## diamond cubic Si (Fd-3m), Be on Si's site
r2SCAN results
remark: this charge state isn't settled
nearest-neighbour distance dNN of Be (neighbour: Si), charge 0: 2.18 angstrom
beryllium displacement from the lattice site in the 0 charge state: 0.03 angstrom